{"formula": "(1 0 0)-oriented orthorhombic Ti2ZrO surface", "sg": "Cmmm, No. 65", "case": "thickness t = 4.7 Å", "xc": "PBE", "workfunction [eV]": 3.77}
{"formula": "(1 1 0)-oriented tetragonal In3AsP2 surface", "sg": "P4mm, No. 99", "case": "thickness t = 11.3 Å", "xc": "PBEsol", "DOS at EF [states/eV per atom]": 0.432}
{"formula": "(1 0 0)-oriented tetragonal ZrLiSiP surface", "sg": "P4/nmm, No. 129", "case": "thickness t = 5.3 Å", "xc": "LDA", "mean nearest-neighbour distance [Å]": 2.474, "separation of the film's two opposite outermost atomic planes [Å]": 4.657, "min. internuclear distance [Å]": 2.376}
{"formula": "trigonal Sn5SiGe6", "sg": "P31m, No. 157", "case": "carbon incorporated on the germanium sublattice (C_Ge) (site 1 of 3), 1/18 substitution", "xc": "r2SCAN", "a-axis lattice constant [Å]": 7.278, "c [Å]": 6.928, "mean dopant–neighbour distance over the 4 closest atoms [Å]": 2.236, "volume change per atom [%]": -3.242}
{"formula": "trigonal bismuth telluroiodide", "sg": "P3m1, No. 156", "xc": "PBEsol+D3(BJ)", "electron effective mass m* [mₑ]": 0.30}
{"formula": "Cu3Bi2", "sg": "P-3m1", "case": "sheet, 1 layer", "xc": "PBEsol+D3", "calculated energy gap [eV]": 0.00}
{"formula": "AlIn6", "case": "thin film exposing the (100) face, thickness of about 12 Å, with substitution of the outermost In by Sn", "xc": "PBEsol", "remark": "doubtful", "D(E) averaged from about 0.2 eV below to about 0.2 eV above EF [states/eV per atom]": 0.398}
{"formula": "(11-20)-oriented rhombohedral PTaC2 surface", "sg": "R3m, No. 160", "case": "thickness t = 12.1 Å", "xc": "r²SCAN+SOC", "workfunction [eV]": 3.66}